Computed values

amorphous InGaZnO4, O atom (bonded to 1 In and 2 Ga; 2.89 Å from the defect) at interstitial H (charge -1; as H on metal; nearest metals In at 1.9 Å, In at 2.0 Å, Ga at 3.2 Å, Ga at 3.3 Å and Ga at 3.4 Å) by DFT (r2SCAN) (remark: not checked against measurements; a learned potential made the glass; usually not the lowest form at this charge; includes a lasting rearrangement of the glass; without the cell's charged background, about 0.2 eV higher per unit of positive charge; with the core hole its sign may differ) → initial-state oxygen 1s core-electron binding energy minus its mean value in the film without defects 0.31 eV, ΔE_B(O 1s, initial state) with respect to the same site in the defect-free cell -0.18 eV